DFT results

We ran DD-PBE0 on HSE06 geometries on the nitrogen-hydrogen pair (N(O)–H(i)) in α-Al2O3 (space group R-3c, #167) (charge -1, spin 1/2, about C1 symmetry, nucleus: Al with 6 O at 1.88 to 1.97 Å and 1 H at 1.93 Å, 1.93 Å from the atom with the most spin) (remark: this charge is never the stable one; the isotropic part lacks core polarization) and found that its isotropic ²⁷Al HFCC is -27.3 MHz and its b(²⁷Al) = (A∥ − A_iso)/2 is 3.34 MHz. We ran PBEsol on HSE06 geometries on phosphorus replacing nitrogen in wurtzite AlN (charge +3, spin 1/2, about C1 symmetry, nucleus: Al with 4 N at 1.87 to 1.91 Å, 4.98 Å from the atom with the most spin) (remark: a lower, rearranged state exists; the isotropic part lacks core polarization) and found that its isotropic ²⁷Al HFCC is 8.79 MHz and its b(²⁷Al) = (A∥ − A_iso)/2 is 2.16 MHz.